[Ce(C3H2O4)3(H2O)2]³⁻ in aqueous solution (square antiprismatic, doublet, ligand bound by 6 carboxyl O; ligand, in any protonation state: malonate) was studied in B3LYP-D4/C-PCM with 12 explicit outer waters, where its average distance from cerium to the coordinated carboxyl oxygen equals 2.524 angstrom, its d_avg(Ce–OH₂) equals 2.588 angstrom, its n_HB donated to outer-shell waters equals 3 and its number of hydrogen bonds accepted from outer-sphere water molecules equals 13.